Simulation summary

## SrAlInSnO6 (R3)
RS-DDH results
calculated minimum vertical band gap: 5.832 eV

## SbGa2Al3As6 (P3m1, No. 156)
HSE06 results
calculated minimum vertical band gap: 0.879 eV

## SrSiO3 (Pm-3m), -2.4% uniaxial strain along [110], other dimensions held
RS-DDH results
calculated minimum vertical band gap: 6.360 eV

## Al4N3P (P-43m, No. 215), +0.75% (001) biaxial strain
r2SCAN+D3(BJ) results
remark: doubtful: the gap is so narrow that the bands may be crossed or inverted
calculated minimum vertical band gap: 0.244 eV

## Mg2Cd2Se3Te (Pm, No. 6)
GW (G₀W₀@r2SCAN) results
calculated minimum vertical band gap: 2.313 eV

## Ca4GeTe5 (I4/mmm)
r2SCAN+rVV10 results
calculated minimum vertical band gap: 1.185 eV

## SrSnF6 (P312, No. 149), +3.6% shear, axes [11-20] and [1-100]
r2SCAN+D3(BJ)-ATM results
calculated minimum vertical band gap: 6.617 eV

## PbSe (P21/m, No. 11), under 1.5 GPa pressure
HSE06 results
calculated minimum vertical band gap: 0.794 eV
measured: PbSe (rocksalt, Fm-3m) at ambient pressure: smallest direct gap 0.29 eV (300 K)

## Pb3O4 (Pbam, No. 55), +1.5% (100) biaxial strain
HSE06 results
calculated minimum vertical band gap: 2.538 eV

## CuHg2AlSe4 (I-4, No. 82), in the CuHg2AlS4 lattice
GW (G₀W₀@HSE06) results
calculated minimum vertical band gap: 1.203 eV

## ZrRuFeSi (F-43m)
HSE06 results
calculated minimum vertical band gap: 1.706 eV
hole effective mass (harmonic mean over directions): 0.294 m_0
modulus of rigidity (Hill average): 129.5 GPa
Hill Young's modulus E_H: 326.7 GPa
single-crystal elastic constant C11: 413.9 GPa
single-crystal elastic constant C12: 135.4 GPa

## Zn2SSe (R3m, No. 160)
PBEsol results
calculated minimum vertical band gap: 1.426 eV